First-principles data

Compound, Case, Functional, Remark, Result
"4H-SiC(000-1), with one H on each top C atom, after replacing 3.1 H per nm² by I", "reaction H(surface) + HI(g) → I(surface) + H2(g), 0.98 nm² cell", rev-vdW-DF2//r2SCAN+rVV10, r2SCAN+rVV10 missed its lab check on metals; on the hexagonally stacked one of this polytype's two terraces, "ΔEr averaged over coverage from 0 to this value 0.20 eV; coverage-averaged reaction energy, 1.0 nm⁻² → this coverage 0.21 eV"
Ge(110) with top-site H termination (one H per top Ge atom) and 6.6 Br per nm² substituted for H, "reaction H(surface) + 1/2 Br2(g) → Br(surface) + 1/2 H2(g), 1.36 nm² cell", rev-vdW-DF2//r2SCAN+rVV10, r2SCAN+rVV10 missed its lab check on metals, ΔEr averaged over coverage from 0 to this value -1.17 eV
"originally adsorbate-free Si(100) with buckled dimer rows in p(2×2) order, with 6.8 I nm⁻² added by adsorption", "reaction 1/2 I2(g) → I(surface), 1.18 nm² cell", RPA@PBEsol//r2SCAN+rVV10, r2SCAN+rVV10 missed its lab check on metals, ΔEr averaged over coverage from 0 to this value -1.83 eV